Calculated properties

Task: estimate the DFT-PBEsol result for t-ZrO2 (under uniaxial strain of +1% in the [001] direction).
Answer: energy relative to the unstrained structure 0.977 meV atom⁻¹ and uniaxial stress (+ tensile, − compressive) 2.780 GPa

Q: What does PET-OMat-S+D3(BJ) (machine-learned potential) give for AgNa2Cl3 (space group Immm, No. 71) (under biaxial strain of +2% in the (001) plane, other dimensions fixed)?
A: The energy relative to the unstrained structure is 3.820 meV atom⁻¹ and the mean in-plane normal stress in the tension-positive convention is 1.364 GPa.

Q: What does DFT-HSE06 give for Heusler GaMnCo2 (space group Fm-3m, No. 225) (under biaxial strain of +2% in the (111) plane, other dimensions fixed) (remark: doubtful)?
A: The energy relative to the unstrained structure is 9.124 meV atom⁻¹ and the mean in-plane normal stress in the tension-positive convention is 5.142 GPa.

Q: What does SCAN+rVV10 give for BaRhO6I (space group P312) (+4.5% shear strain between [11-20] and [0001])?
A: The energy relative to the unstrained structure is 3.515 meV atom⁻¹ and the stress in shear is 1.601 GPa.

Q: What does DFT-r2SCAN give for KHBr2 (space group R-3m) (-2.4% uniaxial strain along [1-100])?
A: The energy relative to the unstrained structure is 0.140 meV atom⁻¹ and the uniaxial stress (+ tensile, − compressive) is -0.067 GPa.

Task: estimate the r2SCAN+SOC result for wolframite-type NbScO4 (under uniaxial strain of -1% in the [001] direction).
Answer: energy relative to the unstrained structure 0.794 meV atom⁻¹ and uniaxial stress (+ tensile, − compressive) -2.174 GPa

Task: estimate the GFN1-xTB (tight binding) result for hexagonal-diamond Ge (+4.5% shear, axes [0001] and [11-20]).
Answer: energy relative to the unstrained structure 4.238 meV atom⁻¹ and stress in shear 1.241 GPa

Task: estimate the DFT (LDA) result for SrLi4Sb2 (space group R-3m, No. 166) (+4.5% shear, axes [1-100] and [0001]).
Answer: energy relative to the unstrained structure 2.883 meV atom⁻¹ and stress in shear 0.936 GPa

Q: What does PET-OMAD-S+D3(BJ) (machine-learned potential) give for 3R-WS2 (space group R3m) (-1.2% uniaxial strain along [1-100])?
A: The energy relative to the unstrained structure is 2.024 meV atom⁻¹ and the uniaxial stress (+ tensile, − compressive) is -3.170 GPa.

Task: estimate the DFT-PBEsol result for IrAlLi2O4 (space group P2/m, No. 10) ((100) biaxial strain, ε = -1%).
Answer: energy relative to the unstrained structure 2.213 meV atom⁻¹ and mean in-plane normal stress in the tension-positive convention -4.019 GPa

Task: estimate the Stillinger-Weber (force field) result for HgCd4S4Te (space group Imm2, No. 44) ((001) biaxial strain, ε = +2%).
Answer: energy relative to the unstrained structure 5.821 meV atom⁻¹ and mean in-plane normal stress in the tension-positive convention 1.708 GPa

Q: What does DFT-PBEsol give for Ag2CO3 (space group P21/m, No. 11) ((010) biaxial strain, ε = +0.75%)?
A: The energy relative to the unstrained structure is 0.386 meV atom⁻¹ and the mean in-plane normal stress in the tension-positive convention is 0.664 GPa.